Calculated properties

With r²SCAN+rVV10, we obtain for Sn2CdPb2S5 [R-3m] a mh* (harmonic average over directions) of 0.208 m_e.
With r²SCAN, we obtain for Cu8SF6 [R-3] (remark: doubtful: the gap is so narrow that the bands may be inverted) a mh* (harmonic average over directions) of 1.843 m_e.
Calculations on AgH3N3C3O3Cl [R3m] with r²SCAN (remark: doubtful) yield a mh* (harmonic average over directions) of 9.018 m_e.
Calculations on In4AlGa2P7 [Imm2] with r²SCAN yield a mh* (harmonic average over directions) of 0.238 m_e, a highest Γ-point phonon frequency of the simulation cell of 432.1 cm-1 and a mixing energy relative to Ga2Al5P7 and Ga2In5P7 in the Imm2 structure of -1.326 meV atom⁻¹.